clinopyroxene ZnSiO3 (space group C2/c), (100) surface, ending in half a plane of Zn over 2 O, from the bulk band edges
functional: HSE06
electron affinity (EA): 1.83 eV

MgZnSe2 (space group P-4m2), interstitial H
functional: DD-RSH-CAM
trap level Et − Ev (-/+): 2.37 eV
trap depth Ec − Et (-/+): 1.36 eV

β-boron trioxide, oxygen-site carbon, Wyckoff site 8b, x = 0.21, y = 0.13, z = 0.35, growth conditions minimizing the defect formation energy
functional: r2SCAN with HSE06 band edges
remark: further charges may be stable
formation energy ΔEf with the Fermi level at the center of the bandgap: 1.88 eV

ordered BeTe₀.₆Se₀.₄ (space group I4̄m2), (1110) face, top layer Be₅Te₃Se₂, then Be₅Te₃Se₂, from the bulk band edges
functional: HSE06
electron affinity (EA): 3.09 eV

Zn0.125Mg0.875TiO3 (space group R-3), random alloy
functional: HSE06
calculated band gap Eg: 5.16 eV

Cu2Al2Te3Se (space group C2), (20-1) surface, ending in Te over Al, from the bulk band edges
functional: HSE06
electron affinity (EA): 3.39 eV

zinc-blende ZnS (space group F4̄3m)
functional: r2SCAN with HSE06 band edges
p-type doping limit above the VBM: -0.36 eV
n-type doping limit (E_CBM − EF): 0.12 eV

Y2V2O7 (space group Fd-3m), neutral Y vacancy, Y-rich
functional: r2SCAN+U
ΔM_net: -3 Bohr magnetons

Mn₅Ge₂ (space group Ibam), (021) face, top layer Mn, then Mn and MnGe₂
functional: r²SCAN
azimuthally averaged tensile surface stress: 0.9 N/m

La₉AlSn₂ (space group P4/mmm), (101) face, top layer LaAl, then 2 La
functional: r²SCAN
WF: 2.92 eV

CsSbPo2 (space group P21/c), Cs vacancy, in the growth that favours it most
functional: r2SCAN+rVV10 with HSE06 band edges
formation energy ΔEf with the Fermi level at the center of the bandgap: 1.02 eV

Pd5AlSi (space group P4/mmm), (101) surface, ending in half a plane of Pd over Pd and Pd
functional: r²SCAN
displacement of surface palladium atoms away from the middle of the slab: -0.18 Å

Y3ScO6 (space group Cmc21), interstitial O, in the growth that favours it most
functional: r2SCAN with HSE06 band edges
formation energy ΔEf with the Fermi level at the center of the bandgap: 0.64 eV

Hg₂BeTe₃ (space group Cmc2₁), beryllium-site lithium
functional: r2SCAN+rVV10 with HSE06 band edges
trap level Et − Ev (-/0): 0.02 eV
trap depth Ec − Et (-/0): 1.20 eV

LaGeBO5 (space group P31), interstitial H
functional: r2SCAN with HSE06 band edges
remark: further charges may be stable
trap level Et − Ev (-/+): 3.49 eV
trap depth Ec − Et (-/+): 2.60 eV

Sc₆MoO₁₂ (space group R3̄), oxygen-site nitrogen, 18f site at (0.03, 0.18, 0.88)
functional: HSE06
remark: further charges may be stable
trap level Et − Ev (-/3+): 1.91 eV
trap depth Ec − Et (-/3+): 1.89 eV